Simulation summary

When substitutional N on the O site in amorphous In-Zn-O (In:Zn = 1:1) (O site with d(O–Zn) = 1.97 Å and d(O–In) = 2.17, 2.17, 2.22 Å in the defect-free cell) is calculated with r2SCAN (remark: a learned potential made the glass; not checked against measurements, and a related check on crystals missed; a single hole may be bound too weakly; one site in one model; in a larger cell the conduction band may take its electrons), the effective correlation energy U_eff is 0.19 eV.

When interstitial H near the interface of amorphous Al2O3 on amorphous SiO2 (3.5 Å into the amorphous SiO2 from interface 2, bonded to 1 O at charge +1, bonded to 2 Al at charge -1) is calculated with HISS (remark: one site in one model; not converged with the cell's size; its depth differs with its charge; the same calculation in HSE06 missed its lab check), the disproportionation energy U_eff for 2 D^q → D^(q+1) + D^(q−1), q = 0 is -2.75 eV.

We ran r2SCAN on a germanium dangling bond with two Si back-bonds and one Ge back-bond near the SiO2/Si0.75Ge0.25(001) interface, Si0.75Ge0.25 relaxed (0.9 angstroms inside the Si0.75Ge0.25 from interface 1) (remark: one site in one model; a lower electronic state wasn't relaxed; the same calculation in HSE06 failed its lab check on Si and SiC) and found that its disproportionation energy U_eff for 2 D^q → D^(q+1) + D^(q−1), q = 0 is 0.62 eV.

We ran r2SCAN on interstitial C near the SiO2/4H-SiC interfaces on both polar faces (3.3 Å into the amorphous SiO2 from interface 1, the Si face, (0001), of 4H-SiC against SiO2, bonded to 1 O + 1 Si at charge +2, bonded to 1 O + 2 Si at charge -2) (remark: one site in one model; includes a wider rearrangement of the stack; the same calculation in HSE06 missed its lab check) and found that its disproportionation energy U_eff for 2 D^q → D^(q+1) + D^(q−1), q = +1 is 0.26 eV and its disproportionation energy U_eff for 2 D^q → D^(q+1) + D^(q−1), q = 0 is 1.99 eV.

When an interstitial O2 molecule in amorphous InGaZnO4 (cooled at 270 K/ps) (at a site beside a void where it rests at charge 0 as a triplet O2 molecule, with O bonded to no metal, and O bonded to In at 2.59 Å) is calculated with HISS (remark: a learned potential made the glass; not checked against measurements, and a related check on crystals missed; one site in one model), the effective correlation energy U_eff is 1.06 eV.

When O vacancy near the amorphous HfO2/amorphous InGa3Zn2O8 interface (distance to interface 2 = 2.0 Å, in a-HfO2, Hf coordination number 3) is calculated with HISS (remark: one site in one model; not converged with the cell's size; a charge may be bound only by the small cell; a lower structure may be missing; the same calculation in HSE06 missed its lab check), the disproportionation energy U_eff for 2 D^q → D^(q+1) + D^(q−1), q = +1 is -0.02 eV.

We ran HSE06 on oxygen vacancy near the Al2O3/Al0.25Ga0.75N(0001) interface (Al2O3/Al0.25Ga0.75N interface #1 (Ga-polar, (0001)), 4.8 Å on the amorphous Al2O3 side, bonded to 3 Al) (remark: one site in one model; a nearby site is lower; a lower state of another sort isn't counted; not converged with the cell's size; a lower structure may be missing; this method missed its lab check) and found that its disproportionation energy U_eff for 2 D^q → D^(q+1) + D^(q−1), q = +1 is 0.13 eV.

When interstitial oxygen in amorphous gallium zinc oxide (Ga:Zn = 1:1) (at a site where it rests at charge 0 as a peroxide ion, with O bonded to Ga at 1.98 Å, Zn at 2.15 Å, and O bonded to Ga at 1.92 Å, Zn at 1.98 Å, Zn at 2.15 Å) is calculated with r2SCAN (remark: a learned potential made the glass; not checked against measurements, and a related check on crystals missed; a single hole may be bound too weakly; one site in one model), the effective correlation energy U_eff is -0.15 eV.

We ran r2SCAN on O at an interstitial site in amorphous In-Ga-Zn oxide (In:Ga:Zn = 2:1:3 at. ratio) (at a site where it rests at charge 0 as a peroxide ion, with O bonded to In at 2.16 Å, In at 2.25 Å, In at 2.29 Å, and O bonded to Zn at 2.07 Å, Zn at 2.10 Å) (remark: a learned potential made the glass; not checked against measurements, and a related check on crystals missed; a single hole may be bound too weakly; one site in one model; includes a lasting rearrangement of the glass; a lower form of another sort isn't counted) and found that its effective correlation energy U_eff is -0.67 eV.

When an interstitial O2 molecule in amorphous In-Ga-Zn oxide (In:Ga:Zn = 3:2:1) (at a site beside a void where it rests at charge 0 as a triplet O2 molecule, with O bonded to no metal, and O bonded to no metal) is calculated with HSE06 (remark: a learned potential made the glass; not checked against measurements, and a related check on crystals missed; one site in one model), the effective correlation energy U_eff is 0.18 eV.

When a Si vacancy near the interface of Si3N4 on Si(001) (9.3 Å into the Si from interface 2, at a site bonded to 4 Si) is calculated with r2SCAN (remark: one site in one model; a nearby site is lower; a lower state of another sort isn't counted; the defect moves or rebonds away from this site; the same calculation in HSE06 missed its lab check), the disproportionation energy U_eff for 2 D^q → D^(q+1) + D^(q−1), q = 0 is 0.47 eV, the disproportionation energy U_eff for 2 D^q → D^(q+1) + D^(q−1), q = -1 is 0.21 eV and the disproportionation energy U_eff for 2 D^q → D^(q+1) + D^(q−1), q = -2 is 0.67 eV.

We ran HSE06 on interstitial O near the interface of amorphous Al2O3 on amorphous InGa3Zn2O8 (0.9 Å into the amorphous InGa3Zn2O8 from interface 2, bonded to 1 Al + 1 In + 1 O at charge +2, bonded to 1 Ga + 1 In + 1 Zn at charge -2) (remark: one site in one model; includes a wider rearrangement of the stack; the defect moves or rebonds away from this site; not converged with the cell's size; its depth differs with its charge; this method missed its lab check) and found that its disproportionation energy U_eff for 2 D^q → D^(q+1) + D^(q−1), q = 0 is 1.42 eV and its disproportionation energy U_eff for 2 D^q → D^(q+1) + D^(q−1), q = -1 is -0.92 eV.